r²SCAN+rVV10 with HSE06 band edges run on InCd2AgSe4 (space group No. 121), point defect V_Se, in the growth environment that most promotes this defect (remark: further charges may be stable) finished: formation energy for EF in the middle of the band gap = 2.06 eV
r2SCAN meta-GGA run on antiferrodistortive strontium titanium trioxide, (Mg_Ti–V_O) defect complex (remark: sensitive to the host's soft mode; the perfect host can distort, which the reference lacks) finished: minimum computed energy of the pair at 4.37 Å relative to the pair at its shortest separation (total charge 0) = 0.17 eV
HSE06 hybrid DFT run on Ga6Sr5O14 (space group No. 14), point defect Co_Ga, 4e (0.1, 0.73, 0.74) finished: E(+1/0) - E_VBM = 1.05 eV, E_CBM - E(+1/0) = 3.71 eV, E(0/−1) - E_VBM = 2.87 eV, E_CBM - E(0/−1) = 1.90 eV
r2SCAN meta-GGA run on antiperovskite SnYb3O(110) surface (space group No. 221), terminated by a half layer of Yb, with YbSnO beneath finished: Δz of surface Yb (positive away from the slab center) = -0.06 angstrom
r²SCAN with HSE06 band edges run on fergusonite lutetium orthoniobate (space group No. 15), point defect Lu_Nb (remark: further charges may be stable) finished: E(−1/−2) - E_VBM = 1.41 eV, E_CBM - E(−1/−2) = 3.82 eV
r2SCAN meta-GGA run on Cr3PdN (space group P-4m2), neutral Cr vacancy, site 2g at 0 0.5 0.47, Cr-rich finished: formation energy before relaxation = 2.04 eV, ΔM_net = 2.6 Bohr magnetons
HSE06 hybrid DFT run on zincblende indium monophosphide (space group No. 216), (C_P–Mg_In) defect complex finished: total spin moment for q = -1 = 1 Bohr magnetons, total spin moment for q = -2 = 0 Bohr magnetons
r²SCAN+rVV10 run on Ag(BF4)2 (space group C2/m) finished: layer thickness between outermost atomic planes = 6.01 angstrom, bulk interlayer spacing = 4.75 angstrom, minimum interlayer atom–atom distance = 2.72 angstrom